Computed values

| Formula | System | Theory | Remark | Quadrupole coupling C_Q of ⁷¹Ga [MHz] | Field-gradient asymmetry η |
|---|---|---|---|---|---|
| InGaZnO4 with an amorphous structure | Ga atom (bonded to 4 O at 1.83 to 1.90 Å), defect-free, melt-quenched sample 1 | DFT (r2SCAN) | such values missed their lab check; a learned potential made the glass | -15.9 | 0.44 |